Within B3LYP-D4/C-PCM with no outer waters, [Hf(H2NSO3)(OH)3(H2O)2]⁰(aq) (distorted octahedral, singlet, ligand bound by 1 sulfuryl O; ligand, in any protonation state: sulfamate) is found to have a bond length from Hf to the ligand's sulfuryl O of 2.229 Å, a Hf–O(hydroxide) bond distance of 1.996 Å, a shortest bond distance between hafnium and an aqua ligand of 2.304 Å and a longest Hf–water bond distance of 2.317 Å.